Computed values

Calculations on one impact of a neutral 25 eV Ar atom on Si(100)-(2×1), with one H on each dimer atom, after adding 5.1 HCl per nm² (incident along the normal, aimed at a point 0.1 Å from the highest Si atom, on a line that passes 1.65 Å from Cl 1.1 Å above the top and 0.10 Å from Si at the top, slab at 0 K, depths below the host's highest atom, negative above it) with r²SCAN molecular dynamics (remark: one trajectory, not a mean) yield a depth of the incident particle at 45.7 fs of -1.40 angstrom, a depth of the incident particle at 69.9 fs of -1.96 angstrom and a depth of the incident particle at 92.1 fs of -2.57 angstrom.

Calculations on one impact of a neutral 50 eV Ar atom on rearranged form of amorphous Si3N4 with F and NH (incident at 55° from the normal, on a line that passes 0.90 Å from H 0.7 Å above the top and 0.89 Å from N at the top, slab at 0 K, depths below the host's highest atom, negative above it) with r²SCAN molecular dynamics (remark: one trajectory, not a mean; a learned potential made the glass) yield a depth of the incident particle at 0.8 fs of -1.96 angstrom, a depth of the incident particle at 5 fs of -1.58 angstrom, a depth of the incident particle at 9.2 fs of -1.21 angstrom, a depth of the incident particle at 13.4 fs of -0.84 angstrom, a depth of the incident particle at 17.7 fs of -0.47 angstrom and a depth of the incident particle at 21.9 fs of -0.13 angstrom.

With r²SCAN molecular dynamics, we obtain for one impact of a neutral 25 eV Ar atom on pristine monoclinic ZrO2(-111) (incident along the normal, on a line that passes 0.79 Å from O 1.2 Å below the top and 1.61 Å from Zr 1.2 Å below the top, slab at 0 K, depths below the host's highest atom, negative above it) (remark: one trajectory, not a mean) a depth of the incident particle at 34.8 fs of 0.32 angstrom, a depth of the incident particle at 51.6 fs of 0.70 angstrom, a depth of the incident particle at 115.3 fs of 0.03 angstrom, a depth of the incident particle at 152.6 fs of -1.12 angstrom, a depth of the incident particle at 188.5 fs of -2.29 angstrom and a depth of the incident particle at 225.1 fs of -3.47 angstrom.